Calculated properties

Crystal, Case, Functional, Remark, Result
amorphous SiO₂ with 4.1 OH/nm², "bis(ethylcyclopentadienyl)ruthenium adsorbed on a full inhibitor layer of (dimethylamino)dimethyl(octyl)silane (bound by SiMe2(nOct)(NMe2) + H* → SiC10H23* + C2H7N; 2.8 per nm²), less one molecule per cell,, 1.45 nm² cell", transition-state theory on optB88-vdW//r2SCAN+rVV10, not checked against measurements; a better pose may have been missed; one patch of a glass that a learned potential made; the reference layer relaxed to a lower form; the slab has a lower form; with estimated vibrations, Arrhenius activation energy of molecular desorption at 250 °C 1.09 eV; log10 of the molecular desorption rate constant in s⁻¹ at 150 °C 5.2; log10 of the molecular desorption rate constant in s⁻¹ at 250 °C 7.7; log10 of the molecular desorption rate constant in s⁻¹ at 350 °C 9.4
TiN(100) (clean surface), "Mo(CO)6 adsorbed on a full inhibitor layer of 3-hexyne (bound by hexyne → C6H9* + ½ H2; 2.8 per nm²), less one molecule per cell,, 1.78 nm² cell", transition-state theory on r2SCAN+rVV10, not checked against measurements; with estimated vibrations, "Arrhenius activation energy of molecular desorption at 250 °C 0.98 eV; log10 of the pre-exponential for desorption of the adsorbed molecule without reaction, in s⁻¹, at 250 °C 18.9; log10 of the molecular desorption rate constant in s⁻¹ at 150 °C 7.2; log10 of the molecular desorption rate constant in s⁻¹ at 250 °C 9.4; log10 of the molecular desorption rate constant in s⁻¹ at 350 °C 10.9"
amorphous HfO₂ with 6.7 OH/nm², "(cyclopentadienyl)trimethoxohafnium adsorbed on a full inhibitor layer of (dimethylamino)trimethylsilane (bound by SiMe3(NMe2) + H* → SiC3H9* + C2H7N; 2.5 per nm²), less one molecule per cell,, 1.19 nm² cell", transition-state theory on rev-vdW-DF2//r2SCAN+rVV10, not checked against measurements; one patch of a glass that a learned potential made; with estimated vibrations, Arrhenius activation energy of molecular desorption at 250 °C 1.15 eV; log10 of the molecular desorption rate constant in s⁻¹ at 150 °C 9.5; log10 of the molecular desorption rate constant in s⁻¹ at 250 °C 12.1
clean iridium (111) surface, "HfCl4 adsorbed on a full inhibitor layer of butanethiol (bound by BuSH → C4H9S* + ½ H2; 5.7 per nm²), less one molecule per cell,, 1.59 nm² cell", transition-state theory on rev-vdW-DF2//r2SCAN+rVV10, not checked against measurements; with estimated vibrations, Arrhenius activation energy of molecular desorption at 250 °C 0.58 eV; log10 of the molecular desorption rate constant in s⁻¹ at 150 °C 10.4; log10 of the molecular desorption rate constant in s⁻¹ at 250 °C 11.7; log10 of the molecular desorption rate constant in s⁻¹ at 350 °C 12.6
"OH-terminated disordered RuO₂ layer on Ru(0001) at 3.8 OH/nm², modelling native ruthenium oxide", "bis(ethylcyclopentadienyl)ruthenium adsorbed on a full inhibitor layer of acetylacetone (enol) (bound by Hacac + OH* → C5H7O2* + H2O; 2.5 per nm²), less one molecule per cell,, 1.57 nm² cell", transition-state theory on rev-vdW-DF2//r2SCAN+rVV10, not checked against measurements; its electronic state is in doubt; one patch of a glass that a learned potential made; with estimated vibrations, Arrhenius activation energy of molecular desorption at 250 °C 1.00 eV; log10 of the molecular desorption rate constant in s⁻¹ at 150 °C 6.4; log10 of the molecular desorption rate constant in s⁻¹ at 250 °C 8.6; log10 of the molecular desorption rate constant in s⁻¹ at 350 °C 10.2
clean ruthenium (0001) surface, "tricarbonyl(trimethylenemethane)ruthenium adsorbed on a full inhibitor layer of phenol (bound by phenol → C6H5O* + ½ H2; 2.5 per nm²), 1.57 nm² cell", transition-state theory on optB88-vdW//r2SCAN+rVV10, not checked against measurements; with estimated vibrations, Arrhenius activation energy of molecular desorption at 250 °C 0.59 eV; log10 of the molecular desorption rate constant in s⁻¹ at 150 °C 10.5; log10 of the molecular desorption rate constant in s⁻¹ at 250 °C 11.9; log10 of the molecular desorption rate constant in s⁻¹ at 350 °C 12.8
clean copper (110) surface, "MoCl5 adsorbed on a full inhibitor layer of (dimethylamino)trimethylsilane (bound by SiMe3(NMe2) → SiC5H14N* + ½ H2; 1.9 per nm²), 1.08 nm² cell", transition-state theory on rev-vdW-DF2//r2SCAN+rVV10, "not checked against measurements; the inhibitors move aside, over an unknown barrier; with estimated vibrations", Arrhenius activation energy of molecular desorption at 400 °C 2.60 eV; log10 of the molecular desorption rate constant in s⁻¹ at 250 °C -6.7; log10 of the molecular desorption rate constant in s⁻¹ at 400 °C -1.1; log10 of the molecular desorption rate constant in s⁻¹ at 550 °C 2.4
a-Si₃N₄ slab terminated by NH₂ (4.3 nm⁻²) and NH (4.3 nm⁻²), "tris(acetylacetonato)iridium adsorbed, 2.33 nm² cell", transition-state theory on rev-vdW-DF2//r2SCAN+rVV10, not checked against measurements; one patch of a glass that a learned potential made; the slab has a lower form, Arrhenius activation energy of molecular desorption at 250 °C 0.78 eV; log10 of the molecular desorption rate constant in s⁻¹ at 150 °C 9.9; log10 of the molecular desorption rate constant in s⁻¹ at 250 °C 11.7; log10 of the molecular desorption rate constant in s⁻¹ at 350 °C 12.9
"hydroxylated monoclinic ZrO2(-111), with 4.5 bridging OH per nm², carrying the product of Ru(chd)(CO)3 → Ru(chd)(CO)2* + CO", "H2 adsorbed, 1.33 nm² cell", transition-state theory on optB88-vdW//r2SCAN+rVV10, not checked against measurements, Arrhenius activation energy of molecular desorption at 250 °C 0.04 eV; log10 of the molecular desorption rate constant in s⁻¹ at 150 °C 12.7; log10 of the molecular desorption rate constant in s⁻¹ at 250 °C 12.8; log10 of the molecular desorption rate constant in s⁻¹ at 350 °C 12.8; log10 of the molecular desorption rate constant in s⁻¹ at 450 °C 12.9
"W(110), with half a layer of O in threefold hollows (2×1)", "bis(cyclopentadienyl)ruthenium adsorbed, 1.13 nm² cell", transition-state theory on optB88-vdW//r2SCAN+rVV10, not checked against measurements, Arrhenius activation energy of molecular desorption at 250 °C 0.65 eV; log10 of the molecular desorption rate constant in s⁻¹ at 150 °C 8.3; log10 of the molecular desorption rate constant in s⁻¹ at 250 °C 9.8; log10 of the molecular desorption rate constant in s⁻¹ at 350 °C 10.8; log10 of the molecular desorption rate constant in s⁻¹ at 450 °C 11.5
amorphous MoO₃ with 4.1 × 10¹⁴ OH/cm² (model of Mo native oxide), "MoCl5 adsorbed on a full inhibitor layer of pyridine (bound by pyridine → C5H4N* + H*; 2.0 per nm²), 1.46 nm² cell", transition-state theory on r2SCAN+rVV10, not checked against measurements; its electronic state is in doubt; one patch of a glass that a learned potential made; with estimated vibrations, "Arrhenius activation energy of molecular desorption at 400 °C 1.90 eV; log10 of the pre-exponential for desorption of the adsorbed molecule without reaction, in s⁻¹, at 400 °C 16.9; log10 of the molecular desorption rate constant in s⁻¹ at 250 °C -1.5; log10 of the molecular desorption rate constant in s⁻¹ at 400 °C 2.6; log10 of the molecular desorption rate constant in s⁻¹ at 550 °C 5.2"
"hydroxylated rutile SnO2(110), with 4.7 terminal OH and 4.7 bridging OH per nm²", "HfCl4 adsorbed on a full inhibitor layer of (dimethylamino)trimethylsilane (bound by SiMe3(NMe2) + H* → SiC3H9* + C2H7N; 2.3 per nm²), less one molecule per cell,, 1.29 nm² cell", transition-state theory on rev-vdW-DF2//r2SCAN+rVV10, not checked against measurements; sensitive to the slab's thickness; with estimated vibrations, Arrhenius activation energy of molecular desorption at 250 °C 1.41 eV; log10 of the molecular desorption rate constant in s⁻¹ at 150 °C 1.2; log10 of the molecular desorption rate constant in s⁻¹ at 250 °C 4.4; log10 of the molecular desorption rate constant in s⁻¹ at 350 °C 6.6
clean rhodium (111) surface, "MoF6 adsorbed, 0.99 nm² cell", transition-state theory on rev-vdW-DF2//r2SCAN+rVV10, this method missed its lab check on desorption; its electronic state is in doubt; r2SCAN+rVV10's magnetism here may be an artefact, Arrhenius activation energy of molecular desorption at 250 °C 0.79 eV; log10 of the molecular desorption rate constant in s⁻¹ at 150 °C 6.1; log10 of the molecular desorption rate constant in s⁻¹ at 250 °C 7.9; log10 of the molecular desorption rate constant in s⁻¹ at 350 °C 9.1; log10 of the molecular desorption rate constant in s⁻¹ at 450 °C 10.0
"amorphous WO3 with 4.1 OH per nm² (a model of tungsten's native oxide), carrying the product of O-H* + Mo(NMe2)4 → O-Mo(NMe2)3* + HNMe2", "H2 adsorbed, 1.46 nm² cell", transition-state theory on optB88-vdW//r2SCAN+rVV10, not checked against measurements; one patch of a glass that a learned potential made; the precursor's own reaction is doubtful, Arrhenius activation energy of molecular desorption at 250 °C 0.01 eV; log10 of the molecular desorption rate constant in s⁻¹ at 150 °C 12.4; log10 of the molecular desorption rate constant in s⁻¹ at 250 °C 12.5; log10 of the molecular desorption rate constant in s⁻¹ at 350 °C 12.5; log10 of the molecular desorption rate constant in s⁻¹ at 450 °C 12.5
bare Mo(110), "dicarbonyl(methylcyclopentadienyl)(nitrosyl)molybdenum adsorbed on a full inhibitor layer of aniline (bound by aniline → C6H6N* + ½ H2; 2.6 per nm²), less one molecule per cell,, 1.54 nm² cell", transition-state theory on r2SCAN+rVV10, not checked against measurements; the adsorbed molecule has taken so much charge that it has all but reacted; with estimated vibrations, "Arrhenius activation energy of molecular desorption at 250 °C 6.42 eV; log10 of the pre-exponential for desorption of the adsorbed molecule without reaction, in s⁻¹, at 250 °C 21.4; log10 of the molecular desorption rate constant in s⁻¹ at 150 °C -55.1; log10 of the molecular desorption rate constant in s⁻¹ at 250 °C -40.5; log10 of the molecular desorption rate constant in s⁻¹ at 350 °C -30.6"
uncovered WC(0001) terminated by W, "tricarbonyl(trimethylenemethane)ruthenium adsorbed, 0.88 nm² cell", transition-state theory on r2SCAN+rVV10, not checked against measurements; the adsorbed molecule has a nearly broken bond, "Arrhenius activation energy of molecular desorption at 250 °C 6.45 eV; log10 of the pre-exponential for desorption of the adsorbed molecule without reaction, in s⁻¹, at 250 °C 20.4; log10 of the molecular desorption rate constant in s⁻¹ at 150 °C -56.4; log10 of the molecular desorption rate constant in s⁻¹ at 250 °C -41.7; log10 of the molecular desorption rate constant in s⁻¹ at 350 °C -31.8; log10 of the molecular desorption rate constant in s⁻¹ at 450 °C -24.6"